First-principles data

formula; case; functional; remark; q_IAO(Cl) in the ground state [e]
SiO2 on InGaZnO4 (both amorphous); "added Cl atom (bonded to 1 Si at 2.14 Å and 1 Ga at 2.57 Å with an angle of 112°; 0.6 Å into the amorphous InGaZnO4 from the interface) at an O vacancy with added Cl (charge +1; 0.6 Å into the amorphous InGaZnO4 from the interface) in a stack"; DFT-HSE06; "one small model of the interface; includes a wider rearrangement of the stack"; -0.17